{"compound": "bixbyite indium sesquioxide", "system": "C incorporated on the O sublattice, charge +3, spin 1/2, about C1 symmetry, nucleus: In with 5 O at 2.09 to 2.14 Å, 3.64 Å from the atom with the most spin", "method": "r2SCAN on HSE06 geometries", "remark": "this charge is never the stable one; the isotropic part lacks core polarization", "¹¹⁵In isotropic hyperfine constant [MHz]": 86.7, "anisotropic ¹¹⁵In hyperfine interaction constant b (A∥ = a + 2b) [MHz]": 0.82}
{"compound": "a CuInP2S6-type monolayer of CuYP2S6", "system": "relaxed from a polar start, dipole pointing up", "method": "DFT (r2SCAN)", "remark": "not checked against measurements; another form is lower than the polar one", "valence-band maximum (VBM) vs. vacuum above the slab [eV]": -6.199, "conduction band minimum relative to the top vacuum level [eV]": -3.873}
{"compound": "gas-phase protolysis Rh(EtCp)(chd) + HCOOH → Rh(HCOO)(chd) + EtCpH", "system": "EtCpH: 1-ethylcyclopentadiene, chd: 1,3-cyclohexadiene", "method": "transition-state theory with Eckart tunneling on PBE0-D3(BJ)//ωB97X-D3(BJ)", "remark": "the same calculation in ωB97M-V missed its lab check on rates", "log10 k at 100 °C (high-pressure limit, k in cm³ molecule⁻¹ s⁻¹)": -30.1, "log10 k at 200 °C (high-pressure limit, k in cm³ molecule⁻¹ s⁻¹)": -26.9, "log10 k at 300 °C (high-pressure limit, k in cm³ molecule⁻¹ s⁻¹)": -24.8, "log10 k at 400 °C (high-pressure limit, k in cm³ molecule⁻¹ s⁻¹)": -23.3}
{"compound": "single Hf atom on free-standing monolayer 1H-WSe₂ with a V_WSe6 vacancy complex (one W and its six Se neighbours missing)", "method": "r2SCAN+rVV10", "remark": "this method missed its lab check; includes a lasting relaxation of the sheet; the empty opening is metastable", "E_ads at the most favorable site, referenced to the isolated atom, positive for binding [eV]": 8.95, "most favourable site energy per Hf atom relative to bulk Hf [eV]": -2.27, "ΔE at the most stable site, relative to an adatom on the defect-free sheet [eV]": -7.18}
{"compound": "amorphous phase of In-Ga-Zn-O with 1:2:1 cation stoichiometry", "system": "In atom (neighbours O at 2.16, 2.20, 2.21, 2.24, 2.32 and 2.34 Å; nearest metal Ga at 3.06 Å; 2.68 Å from the defect) at an O vacancy with one H 3.7 Å away (charge 0; as H on metal; the missing O was bonded to 1 In and 2 Ga; the metals nearest to the vacant site are In at 1.7 Å, Ga at 1.8 Å, In at 2.7 Å, Ga at 2.8 Å and Ga at 3.2 Å)", "method": "HSE06 on r2SCAN geometries", "remark": "a learned potential made the glass; it may ionize in a larger cell; this form is never the stable one in HSE06", "s-like net spin within the atom's PAW radius [electrons]": 0.005, "on-site p spin magnetisation within the PAW radius [electrons]": 0.000, "atomic d spin population ρd within the PAW radius [electrons]": 0.000}
{"compound": "amorphous In-Ga-Zn oxide (In:Ga:Zn = 3:2:1)", "system": "O atom (neighbours Ga at 1.82 Å (which has 4 O), Zn at 1.95 Å (4 O), In at 2.10 Å (6 O); 3.83 Å from the defect) at an O vacancy holding one H (charge -1; as H on metal; the missing O was bonded to 1 In and 2 Ga; nearest metals Ga at 1.8 Å, In at 2.4 Å, Ga at 2.8 Å, In at 3.4 Å and Ga at 3.5 Å)", "method": "DFT (r2SCAN)", "remark": "such values missed their lab check; a learned potential made the glass; it may ionize in a larger cell; metals trap two of the electrons, and in HSE06 such forms are almost never as stable as charge +1", "¹⁷O C_Q [MHz]": 4.48, "EFG tensor asymmetry": 0.51}
{"compound": "an extra Rh atom in amorphous Si4O5N2", "system": "charge 0, mean over cells", "method": "DFT (r2SCAN)", "remark": "not checked against measurements; a learned potential made the glass", "migration energy barrier to a distance of 10 Å, referenced to the lowest site [eV]": 2.71}
{"compound": "V_O–H pair near the amorphous Al₂O₃/β-Ga₂O₃(-201) heterointerface", "system": "1.4 angstroms inside the Al₂O₃ (amorphous) from interface 1", "method": "DFT (r2SCAN)", "remark": "one site in one model; not checked against measurements", "energy required to remove the H atom to a free neutral atom at fixed defect charge +1 [eV]": 4.03, "binding energy (positive if bound) relative to a free H atom (Fermi level at the CBM of β-Ga2O3) [eV]": 3.69}